Calculated properties

| compound | symmetry | functional | result |
|---|---|---|---|
| orthorhombic Ca2Pd2P | Immm | r²SCAN | mean Bader basin volume (Ca) 13.8 Å³; mean Bader basin volume (Pd) 23.8 Å³; mean Bader basin volume (P) 25.0 Å³ |
| tetragonal LaCeMo2O8 | I-4 | r2SCAN+U | mean Bader basin volume (La) 17.5 Å³; mean Bader basin volume (Ce) 16.9 Å³; mean Bader basin volume (Mo) 11.2 Å³; mean Bader basin volume (O) 14.0 Å³ |
| orthorhombic TlZnInF6 | Imma | r²SCAN | mean Bader basin volume (Tl) 33.9 Å³; mean Bader basin volume (Zn) 8.4 Å³; mean Bader basin volume (In) 11.2 Å³; mean Bader basin volume (F) 15.4 Å³ |
| C7H4N2O2Se | P21 | r2SCAN+rVV10 | mean Bader basin volume (C) 10.5 Å³; mean Bader basin volume (H) 5.6 Å³; mean Bader basin volume (O) 16.4 Å³; mean Bader basin volume (N) 14.9 Å³; mean Bader basin volume (Se) 26.1 Å³ |
| hexagonal Sc3Pd2CuAl3 | P-62m | r²SCAN | mean Bader basin volume (Sc) 11.1 Å³; mean Bader basin volume (Pd) 27.0 Å³; mean Bader basin volume (Cu) 25.0 Å³; mean Bader basin volume (Al) 13.9 Å³ |
| B2 CuBe | - | r²SCAN | mean Bader basin volume (Cu) 16.4 Å³; mean Bader basin volume (Be) 2.7 Å³ |
| triclinic NiAu2(CN)8·8H2O | P-1 | r2SCAN+rVV10 | mean Bader basin volume (Ni) 8.6 Å³; mean Bader basin volume (Au) 19.9 Å³; mean Bader basin volume (C) 11.6 Å³; mean Bader basin volume (O) 18.2 Å³; mean Bader basin volume (N) 21.5 Å³; mean Bader basin volume (H) 1.8 Å³ |
| MnI2 | P-3m1 | r2SCAN+U+rVV10 | mean Bader basin volume (Mn) 13.6 Å³; mean Bader basin volume (I) 44.0 Å³ |